Calculated properties

| Compound | Case | Functional | Remark | Intrinsic Ec from the steepest slope of the path (forward) [MV/cm] | Backward-switching intrinsic Ec, from the steepest gradient of the energy–polarization path [MV/cm] |
|---|---|---|---|---|---|
| polar Pca2₁ HfO₂ containing Er on 6.25% of cation sites together with compensating O-site vacancies on 1.56% of O sites | 0% biaxially strained (111) film, disorder represented by a single Hf₃₀Er₂O₆₃ SQS, concerted polarization flip along the tetragonal pathway | PBEsol | the same calculation in r2SCAN+rVV10 missed its lab check; real films switch at far lower fields | 14.3 | 13.0 |
| polar Pca2₁ Hf₀.₅Zr₀.₅O₂ containing Eu on 12.5% of cation sites together with compensating O-site vacancies on 3.12% of O sites | fully relaxed, one Hf₁₄Zr₁₄Eu₄O₆₂ SQS, uniform shift-across (SA) switching path through Pbcm, O passing through the cation planes | r2SCAN+rVV10 | this method missed its lab check; real films switch at far lower fields | 19.9 | 28.9 |
| wurtzite-structure AlN containing 4.17 at.% strontium and 4.17 at.% germanium relative to total cations | fully relaxed, one Al₄₄Sr₂Ge₂N₄₈ SQS, uniform switching through the layered hexagonal (P6_3/mmc) structure | r2SCAN+rVV10 | this method missed its lab check; real films switch at far lower fields | 34.8 | 35.6 |
| wurtzite-structure AlN containing 16.7 at.% calcium and 16.7 at.% hafnium relative to total cations | uniform switching path through layered-hexagonal, (0001) film, ε_biax = +1%, one quasirandom Al₃₂Ca₈Hf₈N₄₈ cell | r2SCAN+rVV10 | this method missed its lab check; real films switch at far lower fields | 24.1 | 24.3 |
| polar Pca2₁ HfO₂ containing Mg on 6.25% of cation sites together with compensating O-site vacancies on 3.12% of O sites | (001) thin film, in-plane biaxial strain -2%, one Hf₃₀Mg₂O₆₂ quasirandom supercell, homogeneous ferroelectric switching along the Pbcm path in which O²⁻ penetrates the cation planes | PBEsol | the same calculation in r2SCAN+rVV10 missed its lab check; real films switch at far lower fields | 26.1 | 15.7 |
| ZrO₂:(Al,Cl) in the polar Pca2₁ phase, 3.12% cation-site Al and 1.56% anion-site Cl | σ = 0, Zr₃₁AlO₆₃Cl SQS (one configuration), homogeneous P reversal through P4_2/nmc | r2SCAN+rVV10 | this method missed its lab check; real films switch at far lower fields | 9.9 | 4.7 |
| wurtzite-structure AlN containing 16.7 at.% gallium and 16.7 at.% lanthanum relative to total cations | fully relaxed, one Al₃₂Ga₈La₈N₄₈ SQS, uniform switching through the layered hexagonal (P6_3/mmc) structure | LDA | the same calculation in r2SCAN+rVV10 missed its lab check; real films switch at far lower fields | 38.5 | 35.1 |
| polar orthorhombic (Pca21) ZrO2 with In on 6.25% of the cation sites and compensating vacancies on 1.56% of the O sites | (111) film at 0% biaxial strain, one quasi-random Zr30In2O63 cell, uniform polarization reversal with oxygen crossing the cation planes, through Pbcm | PBEsol | the same calculation in r2SCAN+rVV10 missed its lab check; real films switch at far lower fields | 16.6 | 15.4 |
| wurtzite GaN with Ca on 8.33% of the cation sites and Hf on 8.33% of the cation sites | (0001) film at -2% biaxial strain, one quasi-random Ga40Ca4Hf4N48 cell, uniform polarization reversal through the layered hexagonal structure | r2SCAN+rVV10 | this method missed its lab check; real films switch at far lower fields | 43.2 | 40.6 |
| polar orthorhombic (Pca21) Hf0.5Zr0.5O2 with N on 3.12% of the anion sites and compensating vacancies on 1.56% of the O sites | (111) film at 0% biaxial strain, one quasi-random Hf16Zr16O61N2 cell, uniform polarization reversal with the polar and spacer layers swapping roles | LDA | the same calculation in r2SCAN+rVV10 missed its lab check; real films switch at far lower fields | 11.8 | 8.2 |
| Hf₀.₅Zr₀.₅O₂:(La,F) in the polar Pca2₁ phase, 3.12% cation-site La and 1.56% anion-site F | σ = 0, Zr₁₆Hf₁₅LaO₆₃F SQS (one configuration), homogeneous P reversal through P4_2/nmc | r2SCAN | the same calculation in r2SCAN+rVV10 missed its lab check; real films switch at far lower fields | 12.9 | 13.1 |
| ZrO₂:(Y,H) in the polar Pca2₁ phase, 3.12% cation-site Y and 1.56% anion-site H | zero stress, single Zr₃₁YO₆₃H SQS cell, homogeneous polarization switching with polar and spacer layers interchanged | PBEsol | the same calculation in r2SCAN+rVV10 missed its lab check; real films switch at far lower fields | 9.6 | 9.3 |
| ZrO₂ (polar orthorhombic, No. 29) doped with Zn and W on 6.25% and 6.25% of the cation sites respectively | zero stress, single Zr₂₈Zn₂W₂O₆₄ SQS cell, homogeneous polarization switching with polar and spacer layers interchanged | r2SCAN+rVV10 | this method missed its lab check; another path to the same state is lower; real films switch at far lower fields | 11.7 | 9.0 |
| wurtzite-structure AlN containing 8.33 at.% calcium and 8.33 at.% zirconium relative to total cations | uniform switching path through layered-hexagonal, (0001) film, ε_biax = +2%, one quasirandom Al₄₀Ca₄Zr₄N₄₈ cell | r2SCAN | the same calculation in r2SCAN+rVV10 missed its lab check; real films switch at far lower fields | 23.9 | 23.1 |
| wurtzite GaN with Ca on 25% of the cation sites and Ge on 25% of the cation sites | stress-free, one quasi-random Ga24Ca12Ge12N48 cell, uniform polarization reversal through the layered hexagonal structure | PBEsol | the same calculation in r2SCAN+rVV10 missed its lab check; real films switch at far lower fields | 33.0 | 33.1 |
| polar Pca2₁ HfO₂ containing Gd on 6.25% of cation sites together with compensating O-site vacancies on 1.56% of O sites | -2% biaxially strained (001) film, disorder represented by a single Hf₃₀Gd₂O₆₃ SQS, concerted polarization flip along the tetragonal pathway | r2SCAN | the same calculation in r2SCAN+rVV10 missed its lab check; real films switch at far lower fields | 16.3 | 10.1 |
| phosphorus-substituted Al₀.₆₇Sc₀.₃₃N in the wurtzite structure at an anion-site concentration of 2.08% | fully relaxed, one Al₃₂Sc₁₆PN₄₇ SQS, uniform switching through the layered hexagonal (P6_3/mmc) structure | LDA | the same calculation in r2SCAN+rVV10 missed its lab check; real films switch at far lower fields | 10.4 | 9.9 |
| wz-ZnO with Ga and compensating vacancies on 12.5% and 6.25% of the cation lattice sites, respectively | fully relaxed, one Zn₃₉Ga₆O₄₈ SQS, uniform switching through the layered hexagonal (P6_3/mmc) structure | r2SCAN | the same calculation in r2SCAN+rVV10 missed its lab check; real films switch at far lower fields | 14.3 | 12.3 |
| wurtzite-structure AlN containing 16.7 at.% calcium and 16.7 at.% titanium relative to total cations | uniform switching path through layered-hexagonal, (0001) film, ε_biax = -2%, one quasirandom Al₃₂Ca₈Ti₈N₄₈ cell | r2SCAN+rVV10 | this method missed its lab check; real films switch at far lower fields | 40.8 | 40.3 |
| polar orthorhombic (Pca21) ZrO2 with La on 6.25% of the cation sites and compensating vacancies on 1.56% of the O sites | (001) film at -3% biaxial strain, one quasi-random Zr30La2O63 cell, uniform polarization reversal with the polar and spacer layers swapping roles | r2SCAN | the same calculation in r2SCAN+rVV10 missed its lab check; real films switch at far lower fields | 9.8 | 3.5 |
| wurtzite ZnO with Na on 4.17% of the cation sites and B on 4.17% of the cation sites | stress-free, one quasi-random Zn44Na2B2O48 cell, uniform polarization reversal through the layered hexagonal structure | r2SCAN+rVV10 | this method missed its lab check; real films switch at far lower fields | 22.0 | 21.6 |
| wurtzite AlN with Li on 4.17% of the cation sites and Hf on 8.33% of the cation sites | stress-free, one quasi-random Al42Hf4Li2N48 cell, uniform polarization reversal through the layered hexagonal structure | LDA | the same calculation in r2SCAN+rVV10 missed its lab check; real films switch at far lower fields | 18.8 | 18.6 |
| polar Pca2₁ Hf₀.₅Zr₀.₅O₂ containing Ba on 3.12% of cation sites together with compensating O-site vacancies on 1.56% of O sites | (001) thin film, in-plane biaxial strain -1%, one Zr₁₆Hf₁₅BaO₆₃ quasirandom supercell, homogeneous ferroelectric switching along the Pbcm path in which O²⁻ penetrates the cation planes | PBEsol | the same calculation in r2SCAN+rVV10 missed its lab check; real films switch at far lower fields | 17.8 | 19.5 |
| wurtzite AlN with Mg on 16.7% of the cation sites and Ti on 16.7% of the cation sites | (0001) film at -2% biaxial strain, one quasi-random Al32Mg8Ti8N48 cell, uniform polarization reversal through the layered hexagonal structure | r2SCAN+rVV10 | this method missed its lab check; real films switch at far lower fields | 35.3 | 34.5 |